Simulation summary

Formula	System	Method	Remark	Result
reaction Ru(Me-amd)* → Ru* + Me-amd* on Ru(10-15)	Me-amd: N,N'-dimethylacetamidinate	harmonic transition-state theory on RPBE//rev-vdW-DF2	no saddle was found on the path	log10 of the forward rate constant in s⁻¹ (200 °C) 12.4; log10 of the forward rate constant in s⁻¹ (300 °C) 12.7; log10 of the forward rate constant in s⁻¹ (400 °C) 12.9; log10 of the backward rate constant in s⁻¹ (300 °C, per site at unit coverages) 10.8
reaction H2* → 2 H* on Al-terminated θ-CuAl2(001)	-	harmonic transition-state theory on RPBE//rev-vdW-DF2	-	log10 of the forward rate constant in s⁻¹ (200 °C) 2.8; log10 of the forward rate constant in s⁻¹ (300 °C) 4.0; log10 of the forward rate constant in s⁻¹ (400 °C) 4.7; log10 of the backward rate constant in s⁻¹ (300 °C, per site at unit coverages) 6.2; log10 of the reaction probability per collision from the gas (300 °C) -7.8
elementary step AlH3I* + TiI3* → TiHI3* + AlH2I* on the Al-terminated (110) surface of γ-TiAl	-	harmonic transition-state theory on rev-vdW-DF2	this method missed its lab check on barriers; a bond is so stretched that an adsorbate may be little more than its pieces; the saddle is only one stage's, and another may be higher; DFT didn't follow the whole path	log10 of the forward rate constant in s⁻¹ (200 °C, per site at unit coverages) 11.4; log10 of the forward rate constant in s⁻¹ (300 °C, per site at unit coverages) 11.7; log10 of the forward rate constant in s⁻¹ (400 °C, per site at unit coverages) 11.9; log10 of the backward rate constant in s⁻¹ (300 °C, per site at unit coverages) 10.4
reaction RhCp(CO)2* → Rh(cyclo[CCHCHCHCH])(CO)2* + H* on Rh(111) precovered with 5.1 O per nm²	periodic surface cell of 1.57 square nanometres	harmonic transition-state theory on rev-vdW-DF2	this method missed its lab check on clean surfaces' barriers; may be too fast, as any rise to the separated fragments isn't counted	log10 of the forward rate constant in s⁻¹ (200 °C) 1.5; log10 of the forward rate constant in s⁻¹ (300 °C) 3.4; log10 of the forward rate constant in s⁻¹ (400 °C) 4.8; log10 of the reaction probability per collision from the gas (300 °C, if the layer doesn't block it) 0.0
breakdown of Rh(CH3)F5 already adsorbed on Al/Rh-terminated RhAl(110) into RhF5* and CH3*	-	harmonic transition-state theory on rev-vdW-DF2	this method missed its lab check on barriers; the barrier may be far too high, as the path may not begin at the reactant's lowest pose; only an estimate, as no saddle converged	log10 of the forward rate constant in s⁻¹ (200 °C) 7.4; log10 of the forward rate constant in s⁻¹ (300 °C) 8.2; log10 of the forward rate constant in s⁻¹ (400 °C) 8.8; log10 of the backward rate constant in s⁻¹ (300 °C, per site at unit coverages) -3.6
splitting of Co(C2H4)Cl* into co-products CoCl* and C2H4* on the (0001) face of cobalt	-	harmonic transition-state theory on r2SCAN+rVV10//rev-vdW-DF2	the same calculation in rev-vdW-DF2 missed its lab check on barriers	log10 of the forward rate constant in s⁻¹ (200 °C) 10.9; log10 of the forward rate constant in s⁻¹ (300 °C) 11.2; log10 of the forward rate constant in s⁻¹ (400 °C) 11.5; log10 of the backward rate constant in s⁻¹ (300 °C, per site at unit coverages) 11.7
the reaction Ti(CH3)Cl3* → Ti(CH3)Cl2* + Cl* on Si-terminated C49-TiSi2(021) (axes a < c < b)	-	harmonic transition-state theory on optB88-vdW//rev-vdW-DF2	the same calculation in rev-vdW-DF2 missed its lab check on barriers; DFT didn't follow the whole path	log10 of the forward rate constant in s⁻¹ (200 °C) 10.8; log10 of the forward rate constant in s⁻¹ (300 °C) 11.0; log10 of the forward rate constant in s⁻¹ (400 °C) 11.2; log10 of the reaction probability per collision from the gas (300 °C) -0.7
CH3C(CH3)NH(ads) → CH3C(CH3)N(ads) + H(ads) on the Mo(110) surface	-	harmonic transition-state theory on rev-vdW-DF2	this method missed its lab check on barriers	log10 of the forward rate constant in s⁻¹ (200 °C) 8.9; log10 of the forward rate constant in s⁻¹ (300 °C) 9.8; log10 of the forward rate constant in s⁻¹ (400 °C) 10.4; log10 of the backward rate constant in s⁻¹ (300 °C, per site at unit coverages) -0.8; log10 of the reaction probability per collision from the gas (300 °C) 0.0